Q: What does HSE06 give for the Sr-S pair (Sr$_{Hf}$–S$_{O}$) in monoclinic hafnium oxide (space group P2$_1$/c) (ground-state structure at each charge state q) (remark: not checked against measurements)?
A: The shift of the defect formation energy on -1.5% hydrostatic volume change, q = -2, Fermi level pinned at the valence band maximum is 328 meV, the shift of the defect formation energy on +1.5% hydrostatic volume change, q = -2, Fermi level pinned at the valence band maximum is -324 meV, the formation energy at -2% (001) biaxial strain relative to the unstrained crystal, charge state -2, Fermi level at the valence band maximum is 1265 meV, the formation energy at +2% (001) biaxial strain relative to the unstrained crystal, charge state -2, Fermi level at the valence band maximum is -1100 meV, the formation energy relative to the unstrained crystal at -1% strain under [100] uniaxial stress, charge -2, Fermi energy at the valence band edge is 151 meV and the formation energy relative to the unstrained crystal at +1% strain under [100] uniaxial stress, charge -2, Fermi energy at the valence band edge is -164 meV.

Task: estimate the HSE06 result for Cd on Ga's site in β-Ga2O3 (space group C2/m) (in its lowest form at each charge) (remark: the supercell may bias an open shell's anisotropy; not checked against measurements).
Answer: shift of the defect formation energy on -1.5% hydrostatic volume change, q = +1, Fermi level pinned at the valence band maximum 143 meV, shift of the defect formation energy on +1.5% hydrostatic volume change, q = +1, Fermi level pinned at the valence band maximum -145 meV, formation energy at -2% (001) biaxial strain relative to the unstrained crystal, charge state +1, Fermi level at the valence band maximum 240 meV, formation energy relative to the unstrained crystal at -1% strain under [100] uniaxial stress, charge +1, Fermi energy at the valence band edge 10 meV and formation energy relative to the unstrained crystal at +1% strain under [100] uniaxial stress, charge +1, Fermi energy at the valence band edge -10 meV

Task: estimate the HSE06 result for the P-C pair (P$_{Si}$–C$_{Si}$) in 4H-silicon carbide (space group P6$_3$mc) (ground-state structure at each charge state q) (remark: not checked against measurements).
Answer: shift of the defect formation energy on -1.5% hydrostatic volume change, q = -1, Fermi level pinned at the valence band maximum -157 meV, shift of the defect formation energy on +1.5% hydrostatic volume change, q = -1, Fermi level pinned at the valence band maximum 148 meV, formation energy at +2% (001) biaxial strain relative to the unstrained crystal, charge state -1, Fermi level at the valence band maximum 65 meV, ΔE$_{form}$ (-1% strain, uniaxial stress ∥ [100], q = -1, E$_F$ at VBM, most stable orientation) -234 meV and ΔE$_{form}$ (+1% strain, uniaxial stress ∥ [100], q = -1, E$_F$ at VBM, most stable orientation) -75 meV

Q: What does HSE06 give for the vacancy-Ca pair (V$_{O}$–Ca$_{La}$) in rhombohedral perovskite lanthanum aluminate (ground-state structure at each charge state q) (remark: rough, as the host's stress is far from linear; not checked against measurements)?
A: The shift of the defect formation energy on -1.5% hydrostatic volume change, q = +1, Fermi level pinned at the valence band maximum is -53 meV, the shift of the defect formation energy on +1.5% hydrostatic volume change, q = +1, Fermi level pinned at the valence band maximum is 42 meV, the formation energy at +2% (001) biaxial strain relative to the unstrained crystal, charge state +1, Fermi level at the valence band maximum is 126 meV, the ΔE$_{form}$ (-1% strain, uniaxial stress ∥ [100], q = +1, E$_F$ at VBM, most stable orientation) is 60 meV and the ΔE$_{form}$ (+1% strain, uniaxial stress ∥ [100], q = +1, E$_F$ at VBM, most stable orientation) is 34 meV.

Q: What does HSE06 give for Be on In's site next to N on P's site in zinc-blende InP (space group F-43m) (in its lowest form at each charge) (remark: the pair may not be bound)?
A: The shift of the defect formation energy on -1.5% hydrostatic volume change, q = -1, Fermi level pinned at the valence band maximum is -340 meV, the shift of the defect formation energy on +1.5% hydrostatic volume change, q = -1, Fermi level pinned at the valence band maximum is 322 meV, the change in defect formation energy at -2% biaxial strain in the (001) plane, most favorable orientation, charge state -1, Fermi level at the VBM is -502 meV, the change in defect formation energy at +2% biaxial strain in the (001) plane, most favorable orientation, charge state -1, Fermi level at the VBM is 266 meV, the ΔE$_{form}$ (-1% strain, uniaxial stress ∥ [110], q = -1, E$_F$ at VBM, most stable orientation) is -167 meV and the ΔE$_{form}$ (+1% strain, uniaxial stress ∥ [110], q = -1, E$_F$ at VBM, most stable orientation) is 56 meV.

Q: What does HSE06 give for the Si-Al pair (Si$_{Hf}$–Al$_{Hf}$) in ordered Hf$_{0.5}$Zr$_{0.5}$O$_2$ (space group Pc) (alloy with ordered site occupancies, energetically preferred defect structure taken separately for each charge) (remark: not checked against measurements)?
A: The shift of the defect formation energy on -1.5% hydrostatic volume change, q = -1, Fermi level pinned at the valence band maximum is 14 meV, the shift of the defect formation energy on +1.5% hydrostatic volume change, q = -1, Fermi level pinned at the valence band maximum is -36 meV, the formation energy at -2% (001) biaxial strain relative to the unstrained crystal, charge state -1, Fermi level at the valence band maximum is 40 meV, the formation energy at +2% (001) biaxial strain relative to the unstrained crystal, charge state -1, Fermi level at the valence band maximum is -316 meV, the formation energy relative to the unstrained crystal at -1% strain under [100] uniaxial stress, charge -1, Fermi energy at the valence band edge is 70 meV and the formation energy relative to the unstrained crystal at +1% strain under [100] uniaxial stress, charge -1, Fermi energy at the valence band edge is -100 meV.

Task: estimate the HSE06 result for substitutional Bi on the Ga site (Bi$_{Ga}$) in zinc-blende gallium arsenide (space group F$\bar{4}$3m) (ground-state structure at each charge state q).
Answer: shift of the defect formation energy on -1.5% hydrostatic volume change, q = +2, Fermi level pinned at the valence band maximum 141 meV, shift of the defect formation energy on +1.5% hydrostatic volume change, q = +2, Fermi level pinned at the valence band maximum -135 meV, formation energy at -2% (001) biaxial strain relative to the unstrained crystal, charge state +2, Fermi level at the valence band maximum 375 meV, formation energy at +2% (001) biaxial strain relative to the unstrained crystal, charge state +2, Fermi level at the valence band maximum 64 meV, formation energy relative to the unstrained crystal at -1% strain under [110] uniaxial stress, charge +2, Fermi energy at the valence band edge 170 meV and formation energy relative to the unstrained crystal at +1% strain under [110] uniaxial stress, charge +2, Fermi energy at the valence band edge 16 meV

Task: estimate the HSE06 result for substitutional Ag on the Zn site (Ag$_{Zn}$) in zinc-blende ZnS (ground-state structure at each charge state q) (remark: a charge isn't stable at this strain; not checked against measurements).
Answer: shift of the defect formation energy on -1.5% hydrostatic volume change, q = +1, Fermi level pinned at the valence band maximum 56 meV, change in defect formation energy at -2% biaxial strain in the (001) plane, most favorable orientation, charge state +1, Fermi level at the VBM 2 meV, change in defect formation energy at +2% biaxial strain in the (001) plane, most favorable orientation, charge state +1, Fermi level at the VBM -28 meV, ΔE$_{form}$ (-1% strain, uniaxial stress ∥ [110], q = +1, E$_F$ at VBM, most stable orientation) 44 meV and ΔE$_{form}$ (+1% strain, uniaxial stress ∥ [110], q = +1, E$_F$ at VBM, most stable orientation) -30 meV

Q: What does HSE06 give for S on N's site next to S on N's site in wurtzite AlN (space group P63mc) (in its lowest form at each charge) (remark: not checked against measurements)?
A: The hydrostatic strain-induced shift in formation energy for charge state q = 0 at ΔV/V = -1.5% is 564 meV, the hydrostatic strain-induced shift in formation energy for charge state q = 0 at ΔV/V = +1.5% is -555 meV, the change in defect formation energy at -2% biaxial strain in the (001) plane for charge state 0 is 878 meV, the change in defect formation energy at +2% biaxial strain in the (001) plane for charge state 0 is -953 meV, the E$_{form}$(ε = -1%) − E$_{form}$(ε = 0), uniaxial σ ∥ [100], q = 0, lowest-energy orientation is 128 meV and the E$_{form}$(ε = +1%) − E$_{form}$(ε = 0), uniaxial σ ∥ [100], q = 0, lowest-energy orientation is -205 meV.

Q: What does HSE06 give for the vacancy-Ge pair (V$_{N}$–Ge$_{Si}$) in beta-silicon nitride (ground-state structure at each charge state q) (remark: not checked against measurements)?
A: The shift of the defect formation energy on -1.5% hydrostatic volume change, q = -1, Fermi level pinned at the valence band maximum is 11 meV, the shift of the defect formation energy on +1.5% hydrostatic volume change, q = -1, Fermi level pinned at the valence band maximum is -25 meV, the formation energy at -2% (001) biaxial strain relative to the unstrained crystal, charge state -1, Fermi level at the valence band maximum is -388 meV, the ΔE$_{form}$ (-1% strain, uniaxial stress ∥ [100], q = -1, E$_F$ at VBM, most stable orientation) is -106 meV and the ΔE$_{form}$ (+1% strain, uniaxial stress ∥ [100], q = -1, E$_F$ at VBM, most stable orientation) is -6 meV.

Task: estimate the HSE06 result for Zn on Ga's site next to interstitial Li in wurtzite GaN (space group P63mc) (in its lowest form at each charge) (remark: not checked against measurements).
Answer: hydrostatic strain-induced shift in formation energy for charge state q = 0 at ΔV/V = -1.5% 108 meV, hydrostatic strain-induced shift in formation energy for charge state q = 0 at ΔV/V = +1.5% -106 meV, change in defect formation energy at -2% biaxial strain in the (001) plane for charge state 0 233 meV, change in defect formation energy at +2% biaxial strain in the (001) plane for charge state 0 -230 meV, E$_{form}$(ε = -1%) − E$_{form}$(ε = 0), uniaxial σ ∥ [100], q = 0, lowest-energy orientation 33 meV and E$_{form}$(ε = +1%) − E$_{form}$(ε = 0), uniaxial σ ∥ [100], q = 0, lowest-energy orientation -42 meV

Q: What does HSE06 give for the P-Al pair (P$_{Si}$–Al$_{Si}$) in zirconium silicate (space group I4$_1$/amd) (ground-state structure at each charge state q) (remark: not checked against measurements)?
A: The hydrostatic strain-induced shift in formation energy for charge state q = 0 at ΔV/V = -1.5% is 60 meV, the hydrostatic strain-induced shift in formation energy for charge state q = 0 at ΔV/V = +1.5% is -62 meV, the change in defect formation energy at -2% biaxial strain in the (001) plane for charge state 0 is 55 meV, the change in defect formation energy at +2% biaxial strain in the (001) plane for charge state 0 is -60 meV, the E$_{form}$(ε = -1%) − E$_{form}$(ε = 0), uniaxial σ ∥ [100], q = 0, lowest-energy orientation is 13 meV and the E$_{form}$(ε = +1%) − E$_{form}$(ε = 0), uniaxial σ ∥ [100], q = 0, lowest-energy orientation is -15 meV.